Compound; Space group; Case; Theory; Remark; Result
hafnon (HfSiO₄); -; V_O–La_Hf center, charge 0, spin 1/2, about Cs symmetry, nucleus: O with 1 Si at 1.61 Å and 2 Hf at 2.21 to 2.25 Å, 1.61 Å from the atom with the most spin; PBEsol on HSE06 geometries; this charge is never the stable one; "Fermi contact hyperfine coupling a_iso of ¹⁷O -52.5 MHz; electron–nuclear dipolar coupling constant T for ¹⁷O (A∥ = A_iso + 2T) -13.7 MHz; ¹⁷O CQ 3.37 MHz; local spin population from Voronoi analysis 0.089 electrons"
MoP; P6̄m2, hexagonal; vacancy-assisted La migration, substituting for Mo, as a complex with a vacant Mo site; RPBE on r2SCAN geometries; "not checked against measurements; a structure wasn't relaxed in its final electronic state; a saddle isn't fully relaxed; an upper bound; activation energies built on it missed their lab check"; "migration energy in the (001) plane 3.82 eV; upper bound on the barrier to 3D long-range migration, Em 5.20 eV; highest saddle-point energy for solute jumps, relative to the most stable solute–vacancy pair 1.17 eV"
monoclinic ZrO2; P21/c; Os on Zr's site, charge 0, spin 1, about C1 symmetry, nucleus: O with 1 Os at 1.92 Å and 2 Zr at 2.08 to 2.22 Å, 1.92 Å from the atom with the most spin; PBEsol on HSE06 geometries; -; "Fermi contact hyperfine coupling a_iso of ¹⁷O -2.82 MHz; electron–nuclear dipolar coupling constant T for ¹⁷O (A∥ = A_iso + 2T) 6.39 MHz; ¹⁷O CQ -3.13 MHz; local spin population from Voronoi analysis 0.174 electrons"
Ar at the Σ17(410)[001] STGB in fcc Cu; -; one solute per 0.79 nm² of boundary area; DFT-PBEsol; only its sign in r2SCAN was checked against measurements; solute-induced change in the work of separation per solute atom in the Rice-Wang model, lowest-energy site on either fracture surface (negative = embrittling) -3.95 eV
amorphous In-Zn mixed oxide with a molar In-to-Zn ratio of 5:1; -; "O atom (bonded to 3 In; 1.64 Å from the defect) at interstitial H (charge -1; as a hydroxyl; nearest metals In at 2.6 Å, In at 2.8 Å, In at 2.8 Å, In at 2.8 Å and In at 2.8 Å)"; LAK on r2SCAN geometries; "such values missed their lab check; a learned potential made the glass; it may ionize in a larger cell; metals trap two of the electrons, and in HSE06 such forms are almost never as stable as charge +1; includes a lasting rearrangement of the glass"; ¹⁷O quadrupole coupling constant (C_Q) 3.17 MHz
Co diffusion along the (21-31) twin boundary in hcp Ru; -; -; RPBE; the same calculation in r2SCAN missed its lab check; energy of the segregated solute minus that at its most stable site in bulk Ru -0.42 eV
extra C atom at an interstitial site near the amorphous Al₂O₃/amorphous InGaZn₄O₇ interface; -; 1.3 Å into the amorphous Al2O3 from interface 2, bonded to 2 O + 1 Zn at charge +2, bonded to 1 Al + 1 In + 2 O at charge 0, Fermi level at the VBM of amorphous InGaZn4O7, against graphite; DFT-HSE06; "one site in one model; not converged with the cell's size; its depth differs with its charge; not checked against measurements"; E_form(q = +2) -1.62 eV
the aqueous cleavage of the Si-N bond of Si(CH2SiH3)(OH)2-NHSiH3 (a cluster model of SiCN) by HF2⁻ with NH4⁺; -; 3 further explicit waters, etchant at 1 mol/L, its parts already together, associative path; ωB97M-V/SMD//B3LYP-D4; this method missed its lab check; "free energy of the pre-reaction complex with respect to the isolated reactants at 25 °C 14.6 kJ/mol; activation free energy from the separated reactants to the first transition state (Si–F bond formation) at 25 °C 57.6 kJ/mol; Gibbs free energy of the intermediate (adduct) relative to the separated reactants at 25 °C 7.1 kJ/mol; Gibbs energy of the Si–N cleavage transition state (TS2) at 25 °C measured from the reactants at infinite separation 10.0 kJ/mol; free energy of the product complex with respect to the isolated reactants at 25 °C -22.1 kJ/mol"
rearranged form of bare C54-TiSi₂(001), after adsorbing 5.1 S per nm²; -; removal of one surface atom as SiS(g), simulation cell with a 1.57 nm² cross-section parallel to the surface; rev-vdW-DF2//r2SCAN+rVV10; "not checked against measurements; a rebuilt layer, which a real surface needn't reach; an upper bound"; removal energy at the easiest site found, with any ligands taken from the surface 4.37 eV
a Ga vacancy near the interface of Al2O3 on Ga-terminated GaAs(001); -; 0.8 Å into the GaAs from interface 1, the upper cation-terminated (001) face of GaAs against Al2O3, at a site bonded to 2 As + 2 O; TASK; "one site in one model; includes a wider rearrangement of the stack; not converged with the cell's size; the same calculation in HSE06 missed its lab check"; effective electron correlation energy, U_eff, of the defect in charge state 0 -0.17 eV
the reaction CH3CH2CH3* → CH3CHCH3* + H* on Al-terminated NiAl(100); -; -; rev-vdW-DF2; not checked against measurements; ΔrE for separately adsorbed species -0.56 eV
amorphous In-Ga mixed oxide with a molar In-to-Ga ratio of 1:2; -; "O atom (bonded to 2 In and 1 Ga; 3.43 Å from the defect) at interstitial H (charge -1; as a hydroxyl; nearest metals Ga at 2.3 Å, Ga at 2.4 Å, Ga at 2.6 Å, Ga at 3.0 Å and In at 3.3 Å)"; DFT-r2SCAN; "such values missed their lab check; a learned potential made the glass; metals trap two of the electrons, and in HSE06 such forms are almost never as stable as charge +1"; "¹⁷O quadrupole coupling constant (C_Q) 4.77 MHz; EFG asymmetry parameter η 0.66"
ZnS; P63mc; wurtzite structure, in tension along [0001], other stresses relaxed; DFT-r2SCAN; on a k-mesh that may miss the band edges; "calculated energy gap Eg at tensile strain ε = 12.5% 1.75 eV; calculated energy gap Eg at tensile strain ε = 13.3% 1.73 eV; calculated energy gap Eg at tensile strain ε = 15% 1.73 eV"
reaction WCl₅(gas) + 5/2 CH₃CH₂OH(gas) ⟶ W(solid) + 5/2 CH₃CHO(gas) + 5 HCl(gas); -; -; optB88-vdW//rev-vdW-DF2; this method missed its lab check, putting depositions too far uphill; "ΔE_elec of reaction 3.17 eV; Gibbs free energy of reaction at 200 °C and 1 bar partial pressure of each gas -0.10 eV; Gibbs free energy of reaction at 300 °C and 1 bar partial pressure of each gas -0.65 eV; Gibbs free energy of reaction at 400 °C and 1 bar partial pressure of each gas -1.20 eV"
GaAs; F4̄3m, cubic; substitutional Ge on the Ga site at the Ga-core 90° Shockley partial, Burgers vector 1/6⟨112⟩, line along ⟨110⟩, glide plane (111), core structure: glide set, with the double-period reconstruction, one defect per 16.0 Å of line; dielectric-dependent r2SCAN hybrid on r2SCAN geometries; "the same calculation in r2SCAN missed its lab check in Si; includes the potential of a charged line, which depends on the cell"; dislocation binding energy of the defect with charge +1, positive if attractive 0.86 eV
a-HfO₂ with an areal fluorine density of 6.7×10¹⁴ cm⁻²; -; etch step *HfF4 + HF(g) → *HfF4-F + H (on 1 O), where F is shared with Hf (HF splitting its H-F bond), initial Hf site coordination: 3 O at 1.96/2.03/2.03 Å + 4 F at 2.16/2.18/2.25/2.43 Å, A_cell = 1.19 nm²; RPBE//r2SCAN+rVV10; "not checked against measurements; a barrierless path may exist; a higher saddle may lie on the way; one patch of a glass that a learned potential made; one site of one small amorphous model; the saddle covers only a later part of the step; the surface is metastable, as it has a lower form"; "E(TS) − E(adsorbed state) 0.48 eV; transition-state energy relative to the separated reactants -0.16 eV"
Mn diffusion along the coincidence interface of Cu(001) with TiN(001); -; 13:9 coincidence cell, rotation angle 33.7°, TiN strained by 1.5% and 1.5%; DFT-r2SCAN; "this method missed its lab check; an idealized interface; may depend on the cell's width"; "migration energy of the substitutional manganese–copper vacancy complex along [110] 1.25 eV; migration energy of the substitutional manganese–copper vacancy complex along [1̄10] 1.25 eV; migration activation energy Em of interstitial(cy) Mn parallel to [110] 1.58 eV; migration activation energy Em of interstitial(cy) Mn parallel to [1̄10] 1.58 eV"
amorphous In-Ga-Zn-O (In:Ga:Zn = 5:1:3); -; "O atom (bonded to 2 In and 2 Zn; 3.07 Å from the defect) at an O vacancy with one H 3.7 Å away (charge +1; as H on metal; the missing O was bonded to 3 In and 1 Zn; the metals nearest to the vacant site are Zn at 1.6 Å, In at 2.1 Å, In at 2.6 Å, Zn at 3.0 Å and In at 3.0 Å)"; DFT-r2SCAN; "not checked against measurements; a learned potential made the glass; without the cell's charged background, about 0.2 eV higher per unit of positive charge; with the core hole its sign may differ"; "O 1s XPS binding energy shift (initial-state approximation) referenced to the mean of all O sites in the defect-free film -0.30 eV; initial-state ΔBE(O 1s) vs. the same atom without the defect -0.28 eV"
amorphous Ga-Zn mixed oxide with a molar Ga-to-Zn ratio of 2:1; -; "Ga atom (bonded to 4 O; to 5 O without the defect; 3.65 Å from the defect) at interstitial H (charge -1; as H on metal; nearest metals Ga at 1.6 Å, Ga at 2.7 Å, Zn at 3.0 Å, Zn at 3.0 Å and Ga at 3.1 Å)"; DFT-r2SCAN; "not checked against measurements; a learned potential made the glass; usually not the lowest form at this charge; without the cell's charged background, about 0.2 eV higher per unit of positive charge; with the core hole its sign may differ"; "Ga 1s XPS binding energy shift (initial-state approximation) referenced to the mean of all Ga sites in the defect-free film 0.03 eV; initial-state ΔBE(Ga 1s) vs. the same atom without the defect -0.02 eV"
fluorine-passivated Si(100)-2×1 surface with one fluorine atom on each dimer atom; -; "etch step (*Si)2SiF2 + Cl2(g) → (*Si)SiClF2 + *SiCl (Cl2 breaking the Si-Si back bond; once the site has reacted with 1 F2), computational cell spanning 1.18 nm² in the surface plane"; HSE06-D3(BJ)//r2SCAN+rVV10 with a ωB97M-V cluster correction; "not checked against measurements; the molecule's second half may instead land elsewhere or escape"; energy change on forming the product from the separated reactants -2.66 eV
amorphous In-Ga mixed oxide with a molar In-to-Ga ratio of 2:1; -; "O atom (bonded to 3 In and 1 Ga; 2.69 Å from the defect) at an O vacancy holding one H (charge -1; as H on metal; the missing O was bonded to 2 In and 1 Ga; nearest metals Ga at 1.8 Å, In at 2.0 Å, In at 2.4 Å, In at 3.4 Å and In at 3.5 Å)"; HSE06 on r2SCAN geometries; "such values missed their lab check; a learned potential made the glass; it may ionize in a larger cell; metals trap two of the electrons, and in HSE06 such forms are almost never as stable as charge +1; includes a lasting rearrangement of the glass"; ¹⁷O quadrupole coupling constant (C_Q) 2.32 MHz
OH/H-terminated AlN(101̄0) (OH on every top Al, H on every top N) with 4.3 OH nm⁻² exchanged for Br; -; removal of one surface atom as AlBr3(g), simulation cell with a 0.93 nm² cross-section parallel to the surface; rev-vdW-DF2//r2SCAN+rVV10; "not checked against measurements; an upper bound; the starting surface has a lower form"; removal energy at the easiest site found, with any ligands taken from the surface 6.31 eV
RuAl(110) with 9.0 F per nm² on its terrace; -; etch step *RuF3 + *F → RuF4(g) (the Ru is an adatom, and takes F from the terrace), simulation cell with a 1.00 nm² cross-section parallel to the surface; rev-vdW-DF2//r2SCAN+rVV10; "not checked against measurements; its electronic state is in doubt; other bonds change too; r2SCAN+rVV10's magnetism here may be an artefact; the open-shell product is less sure"; energy cost of releasing the gaseous product from its lowest adsorbed form found 3.96 eV
AlN (P63mc) with Te on 1.39% of the N sites (6.7×10²⁰ cm⁻³); -; periodic array of neutral dopants, at the undoped r2SCAN lattice, site symmetry m, no spin-orbit coupling; DFT-r2SCAN; "not checked against measurements; the valence band edge is ill-defined"; "calculated lowest majority-spin in-gap impurity band centre, E − E_VBM 0.53 eV; calculated low-energy edge of the first majority-channel impurity band in the forbidden gap, referenced to the valence band edge 0.33 eV; calculated majority-spin lowest impurity band in the gap, top above the valence band maximum 0.73 eV; filling of the lowest majority-spin dopant-induced band inside the gap 100 %; fraction on Te of the lowest majority-spin impurity band in the gap 39 %; share on Te's neighbours of the lowest majority-spin impurity band in the gap 7 %"
Ge(100) 2×1 with each dimer SH-capped on one atom and H-capped on the other, the SH-capped atoms all on the same side of the row; -; etch step (*Ge)2(*GeH)Ge(SH) + HCl(g) → (*Ge)2GeCl(SH) + *GeH2 (HCl breaking the Ge-Ge dimer bond), site atom Ge initially bonded to S (2.26 Å) and three Ge (2.45, 2.46, 2.50 Å), 1.28 nm² supercell; rev-vdW-DF2//r2SCAN+rVV10; "r2SCAN+rVV10 missed its lab check on barriers; a lower path may exist"; "E(TS) − E(adsorbed state) 1.27 eV; transition-state energy relative to the separated reactants 0.96 eV; reverse barrier 1.25 eV"
amorphous In-Ga-Zn-O (In:Ga:Zn = 1:2:1); -; "Ga atom (neighbours O at 1.82, 1.89 and 1.94 Å; H at 1.60 Å; nearest metal Zn at 3.19 Å; 1.6 Å from the defect) at an O vacancy holding one H (charge -1; as H on metal; the missing O was bonded to 1 In, 1 Ga and 1 Zn; nearest metals Ga at 1.8 Å, Zn at 2.1 Å, In at 2.6 Å, Zn at 3.0 Å and Ga at 3.2 Å)"; HSE06 ΔSCF on r2SCAN geometries; "not checked against measurements; a learned potential made the glass; it may ionize in a larger cell; metals trap two of the electrons, and in HSE06 such forms are almost never as stable as charge +1; without the cell's charged background, about 0.2 eV higher per unit of positive charge"; Ga 2p core-level shift (CLS) from the mean Ga binding energy in the pristine film 0.27 eV
bare Ir(111); -; "C atom (bonded to 3 H and N; C-N 1.44 Å) of intact adsorbed Al(NMe2)3, coverage 0.98 per nm²"; r2SCAN ΔSCF on r2SCAN+rVV10 geometries; its lab check passed, but had no case like this; C 1s binding energy (referenced to the Fermi level, calibrated to one measured line) 284.66 eV
otherwise bare NiSi(010) slab (Pnma, with b the smallest lattice parameter) carrying 14.2 S adatoms per nm²; -; simulation cell with a 1.13 nm² cross-section parallel to the surface; r2SCAN+rVV10; "a rebuilt layer, which a real surface needn't reach; from a provisional projection; the starting surface has a lower form"; "average ICOHP per intact back bond to Ni or Si prior to modification, for surface Si subsequently coordinated by 1 added S -2.22 eV; average ICOHP per intact back bond to Ni or Si on the modified surface, for surface Si coordinated by 1 added S -2.31 eV"
bare α-Al2O3(1-102); -; N atom (bonded to 2 C, and to Al of the surface) of intact adsorbed pyridine, coverage 0.82 per nm²; HSE06 ΔSCF on r2SCAN+rVV10 geometries; not checked against measurements; N 1s binding energy shift referenced to N bonded to 2 C in gaseous C5H5N 1.01 eV
rutile TiO2; P42/mnm; Os on Ti's site, charge 0, spin 1, about D2h symmetry, nucleus: O with 1 Os at 1.95 Å and 2 Ti at 2.00 Å, 1.95 Å from the atom with the most spin, mean of 2 alike; r2SCAN on HSE06 geometries; in a test radical the isotropic part was over 25% off the all-electron value; "Fermi contact hyperfine coupling a_iso of ¹⁷O -5.46 MHz; electron–nuclear dipolar coupling constant T for ¹⁷O (A∥ = A_iso + 2T) 3.85 MHz"
hydroxylated α-cristobalite SiO₂(101) (single silanols, 4.9 OH/nm²); -; "Sb atom (in BrHOSb; bonded to O and Br, and to O of the surface) of the adsorbed product of the step O-SbBr2* + H2O → O-SbBr(OH)* + HBr (earlier: SbBr3 binds at O-H and loses Br as HBr), surface coverage 0.61 nm⁻²"; r2SCAN ΔSCF on r2SCAN+rVV10 geometries; "not checked against measurements; the product may have lower forms"; ΔBE_initial(Sb 3d5/2) vs. Sb bonded to 3 Br in SbBr₃(g) 0.04 eV
wurtzite GaN; P63mc; Be on Ga's site next to Be on Ga's site, charge -1, spin 1/2, about Cs symmetry, nucleus: Ga with 4 N at 1.93 to 1.98 Å, 2.88 Å from the atom with the most spin; DD-PBE0 on HSE06 geometries; -; "⁶⁹Ga quadrupole coupling constant -11.3 MHz; local spin population from Voronoi analysis -0.002 electrons"